Calculated properties

W on Hf's site near the interface of amorphous HfO2 on amorphous SiO2, 0.3 Å into the amorphous HfO2 from interface 2, at a site bonded to 7 O by HISS (remark: one site in one model; the same calculation in HSE06 missed its lab check) -> thermodynamic transition level ε(0/-1) relative to the valence band maximum of amorphous HfO₂ 4.66 eV
interstitial O near the interface of amorphous HfO2 on amorphous Al2O3, 1.9 Å into the amorphous Al2O3 from interface 1, bonded to 1 Al + 2 Hf at charge +2, bonded to 2 Al + 1 Hf at charge -2 by HISS (remark: one site in one model; the defect moves or rebonds away from this site; not converged with the cell's size; its depth differs with its charge; the same calculation in HSE06 missed its lab check) -> thermodynamic transition level ε(+2/0) relative to the valence band maximum of amorphous HfO₂ 1.15 eV, thermodynamic transition level ε(0/-2) relative to the valence band maximum of amorphous HfO₂ 3.09 eV